[DFT-r2SCAN] tetragonal Pd8In in I4/mmm: bulk elastic modulus = 175 GPa